Calculated properties

Calculations on monoclinic (P21/c) HfO2 with Al on 12.5% of the cation sites and compensating vacancies on 3.12% of the O sites, with the dopants filling adjacent cation planes in turn, normal to the polar phase's a axis (fully relaxed Hf28Al4O62 supercell) with r2SCAN+rVV10 yield a β angle of 99.6 deg and a volume per cation site of 33.41 Å³.
Calculations on m-ZrO2 (space group P21/c) with substitutional Al at 6.25% and Sc at 6.25% of cation sites plus charge-compensating vacancies at 3.12% of O sites (σ = 0, single SQS configuration, Zr28Al2Sc2O62) with r2SCAN+rVV10 yield a β angle of 99.2 deg and a volume per cation site of 34.61 Å³.
With r2SCAN+rVV10, we obtain for m-HfO2 (space group P21/c) with substitutional La at 6.25% and Gd at 6.25% of cation sites plus charge-compensating vacancies at 3.12% of O sites (σ = 0, single SQS configuration, Hf28La2Gd2O62) a β angle of 98.2 deg and a volume per cation site of 35.18 Å³.
Calculations on Sr-doped monoclinic Hf0.5Zr0.5O2 (P21/c) with Sr on 3.12% of cation sites and charge-compensating vacancies on 1.56% of O sites (film constrained in plane to the (001) net of the polar phase, biaxially strained by +1%, own lowest-energy orientation, alloy modeled by one Zr16Hf15SrO63 SQS) with r2SCAN+rVV10 yield a β angle of 98.9 deg, a volume per cation site of 35.05 Å³ and an in-plane film stress, averaged over the two in-plane directions (tensile > 0) of 3.1 GPa.
With r2SCAN+rVV10, we obtain for monoclinic (P21/c) ZrO2 with Si on 6.25% of the cation sites, with the dopants filling adjacent cation planes in turn, normal to the polar phase's c axis (stress-free, Zr30Si2O64 cell) (remark: the monoclinic phase is strongly distorted) a β angle of 98.5 deg and a volume per cation site of 35.04 Å³.
With r2SCAN+rVV10, we obtain for m-Hf0.5Zr0.5O2 (space group P21/c) with substitutional Al at 3.12% and Sc at 3.12% of cation sites plus charge-compensating vacancies at 1.56% of O sites (σ = 0, single SQS configuration, Hf15Zr15AlScO63) a β angle of 99.5 deg and a volume per cation site of 34.42 Å³.
With r2SCAN+rVV10, we obtain for P21/c HfO2 with 3.12% of the cations replaced by Ti (σ = 0, single SQS configuration, Hf31TiO64) a β angle of 99.3 deg and a volume per cation site of 34.10 Å³.
With r2SCAN+rVV10, we obtain for Lu-doped monoclinic Hf0.5Zr0.5O2 (P21/c) with Lu on 18.8% of cation sites and charge-compensating vacancies on 4.69% of O sites (σ = 0, single SQS configuration, Hf13Zr13Lu6O61) (remark: the monoclinic phase is strongly distorted) a β angle of 98.5 deg and a volume per cation site of 35.24 Å³.
With r2SCAN+rVV10, we obtain for P21/c Hf0.5Zr0.5O2 with 12.5% of the cations replaced by C (σ = 0, single SQS configuration, Hf14Zr14C4O64) a β angle of 98.8 deg and a volume per cation site of 34.98 Å³.
With r2SCAN+rVV10, we obtain for Mg-doped monoclinic ZrO2 (P21/c) with Mg on 3.12% of cation sites and charge-compensating vacancies on 1.56% of O sites (film constrained in plane to the (001) net of the polar phase, biaxially strained by -1%, own lowest-energy orientation, alloy modeled by one Zr31MgO63 SQS) a β angle of 98.3 deg, a volume per cation site of 34.40 Å³ and an in-plane film stress, averaged over the two in-plane directions (tensile > 0) of -5.0 GPa.
With r2SCAN+rVV10, we obtain for monoclinic (P21/c) HfO2 with Lu on 12.5% of the cation sites and compensating vacancies on 3.12% of the O sites (stress-free, one quasi-random Hf28Lu4O62 cell) a β angle of 99.3 deg and a volume per cation site of 34.86 Å³.
Calculations on Ca-doped monoclinic Hf0.5Zr0.5O2 (P21/c) with Ca on 9.38% of cation sites and charge-compensating vacancies on 4.69% of O sites (σ = 0, single SQS configuration, Zr15Hf14Ca3O61) with r2SCAN+rVV10 yield a β angle of 98.8 deg and a volume per cation site of 35.12 Å³.
Calculations on Yb-doped monoclinic ZrO2 (P21/c) with Yb on 18.8% of cation sites and charge-compensating vacancies on 4.69% of O sites (σ = 0, single SQS configuration, Zr26Yb6O61) with r2SCAN+rVV10 (remark: the monoclinic phase is strongly distorted) yield a β angle of 97.9 deg and a volume per cation site of 35.52 Å³.
Calculations on Y-doped monoclinic HfO2 (P21/c) with Y on 18.8% of cation sites and charge-compensating vacancies on 4.69% of O sites (σ = 0, single SQS configuration, Hf26Y6O61) with r2SCAN+rVV10 yield a β angle of 98.6 deg and a volume per cation site of 35.29 Å³.
With r2SCAN+rVV10, we obtain for La-W co-doped m-Hf0.5Zr0.5O2 (P21/c), 12.5 cat% La and 6.25 cat% W (σ = 0, single SQS configuration, Hf13Zr13La4W2O64) (remark: the monoclinic phase is strongly distorted) a β angle of 96.2 deg and a volume per cation site of 36.40 Å³.
Calculations on P21/c ZrO2 with 12.5% of the cations replaced by Ce (film constrained in plane to the (001) net of the polar phase, biaxially strained by -2%, own lowest-energy orientation, alloy modeled by one Zr28Ce4O64 SQS) with r2SCAN+rVV10 (remark: the monoclinic phase is strongly distorted) yield a β angle of 98.2 deg, a volume per cation site of 35.16 Å³ and an in-plane film stress, averaged over the two in-plane directions (tensile > 0) of -6.7 GPa.
With r2SCAN+rVV10, we obtain for P21/c Hf0.5Zr0.5O2 with 6.25% of the cations replaced by Sn (film constrained in plane to the (001) net of the polar phase, biaxially strained by +2%, own lowest-energy orientation, alloy modeled by one Hf15Zr15Sn2O64 SQS) a β angle of 99.3 deg, a volume per cation site of 34.85 Å³ and an in-plane film stress, averaged over the two in-plane directions (tensile > 0) of 0.0 GPa.
Calculations on P21/c HfO2 with 6.25% of the cations replaced by Ce (film constrained in plane to the (001) net of the polar phase, biaxially strained by 0%, own lowest-energy orientation, alloy modeled by one Hf30Ce2O64 SQS) with r2SCAN+rVV10 yield a β angle of 98.5 deg, a volume per cation site of 34.51 Å³ and an in-plane film stress, averaged over the two in-plane directions (tensile > 0) of -0.9 GPa.
With r2SCAN+rVV10, we obtain for monoclinic (P21/c) ZrO2 with Ga on 3.12% of the cation sites and F on 1.56% of the anion sites (stress-free, one quasi-random Zr31GaO63F cell) a β angle of 99.1 deg and a volume per cation site of 35.04 Å³.
Calculations on monoclinic (P21/c) ZrO2 with Ce on 6.25% of the cation sites (clamped to the polar phase's (001) plane at +2% biaxial strain, in its own lowest orientation, one quasi-random Zr30Ce2O64 cell) with r2SCAN+rVV10 yield a β angle of 99.4 deg, a volume per cation site of 35.78 Å³ and an in-plane film stress, averaged over the two in-plane directions (tensile > 0) of 0.1 GPa.
With r2SCAN+rVV10, we obtain for P21/c-phase HfO2 with 3.12% of the cation sites taken by Ta and 1.56% of the anion sites taken by N (σ = 0, single SQS configuration, Hf31TaO63N) a β angle of 99.3 deg and a volume per cation site of 34.20 Å³.
Calculations on monoclinic (P21/c) ZrO2 with Sm on 18.8% of the cation sites and compensating vacancies on 4.69% of the O sites (stress-free, one quasi-random Zr26Sm6O61 cell) with r2SCAN+rVV10 yield a β angle of 98.1 deg and a volume per cation site of 36.43 Å³.
Calculations on Sc-Ta co-doped m-ZrO2 (P21/c), 12.5 cat% Sc and 12.5 cat% Ta (σ = 0, single SQS configuration, Zr24Sc4Ta4O64) with r2SCAN+rVV10 yield a β angle of 99.1 deg and a volume per cation site of 34.39 Å³.
With r2SCAN+rVV10, we obtain for m-HfO2 (space group P21/c) with substitutional Gd at 6.25% and Si at 3.12% of cation sites plus charge-compensating vacancies at 1.56% of O sites (σ = 0, single SQS configuration, Hf29Gd2SiO63) a β angle of 99.2 deg and a volume per cation site of 34.76 Å³.
With r2SCAN+rVV10, we obtain for La-doped monoclinic ZrO2 (P21/c) with La on 6.25% of cation sites and charge-compensating vacancies on 1.56% of O sites (film constrained in plane to the (001) net of the polar phase, biaxially strained by +3%, own lowest-energy orientation, alloy modeled by one Zr30La2O63 SQS) a β angle of 99.0 deg, a volume per cation site of 36.31 Å³ and an in-plane film stress, averaged over the two in-plane directions (tensile > 0) of 3.3 GPa.
With r2SCAN+rVV10, we obtain for Lu-Nb co-doped m-Hf0.5Zr0.5O2 (P21/c), 12.5 cat% Lu and 12.5 cat% Nb (σ = 0, single SQS configuration, Hf12Zr12Lu4Nb4O64) a β angle of 99.1 deg and a volume per cation site of 34.64 Å³.
With r2SCAN+rVV10, we obtain for Nd-doped monoclinic ZrO2 (P21/c) with Nd on 6.25% of cation sites and charge-compensating vacancies on 1.56% of O sites (σ = 0, single SQS configuration, Zr30Nd2O63) a β angle of 98.7 deg and a volume per cation site of 35.50 Å³.
Calculations on m-HfO2 (space group P21/c) with substitutional La at 6.25% and Al at 6.25% of cation sites plus charge-compensating vacancies at 3.12% of O sites (σ = 0, single SQS configuration, Hf28La2Al2O62) with r2SCAN+rVV10 yield a β angle of 98.1 deg and a volume per cation site of 34.43 Å³.
Calculations on Ca-W co-doped m-ZrO2 (P21/c), 6.25 cat% Ca and 6.25 cat% W (σ = 0, single SQS configuration, Zr28Ca2W2O64) with r2SCAN+rVV10 yield a β angle of 99.0 deg and a volume per cation site of 35.01 Å³.
With r2SCAN+rVV10, we obtain for P21/c ZrO2 with 6.25% Sr on the cation sublattice, 3.12% compensating vacancies on the O sublattice and sequential dopant filling of adjacent (010) cation planes (indexed in the polar cell) (fully relaxed Zr30Sr2O62 supercell) a β angle of 98.6 deg and a volume per cation site of 35.39 Å³.
Calculations on P21/c-phase HfO2 with 3.12% of the cation sites taken by Sc and 1.56% of the anion sites taken by F (σ = 0, single SQS configuration, Hf31ScO63F) with r2SCAN+rVV10 yield a β angle of 99.3 deg and a volume per cation site of 34.26 Å³.
With r2SCAN+rVV10, we obtain for Ca-doped monoclinic Hf0.5Zr0.5O2 (P21/c) with Ca on 3.12% of cation sites and charge-compensating vacancies on 1.56% of O sites (film constrained in plane to the (001) net of the polar phase, biaxially strained by -2%, own lowest-energy orientation, alloy modeled by one Zr16Hf15CaO63 SQS) a β angle of 97.9 deg, a volume per cation site of 33.80 Å³ and an in-plane film stress, averaged over the two in-plane directions (tensile > 0) of -9.7 GPa.